Calculated properties

compound & space group & system & functional & remark & result \\
\hline
cubic InAs & F$\bar{4}$3m & Sb-for-In substitution (Sb$_\text{In}$) & DD-RSH-CAM & this charge state isn't settled & distance from the Sb atom to its nearest neighbour, As (charge +2) 2.63 Å; displacement of the Sb atom from the lattice site (charge +2) 0.01 Å \\
cubic AlAs & - & Sb-for-Al substitution (Sb$_\text{Al}$) & r2SCAN meta-GGA & - & distance from the Sb atom to its nearest neighbour, As (charge 0) 2.68 Å; displacement of the Sb atom from the lattice site (charge 0) 0.52 Å \\